Computed values

When K8Li5Be7AlF30 (space group Pmm2) is calculated with HSE06, the theoretical least direct gap is 8.27 eV.